a single W adatom on Cu(100) with In in a quarter of its top layer
functional: RPBE
remark: not checked against measurements; the adatom is metastable, as it's lower once it enters or rearranges the surface; it may sink or react before it hops; functionals disagree on its spin; the added element's arrangement is assumed
hopping barrier along the easiest diffusion direction: 0.460 eV
adatom–substrate atom exchange barrier: 0.000 eV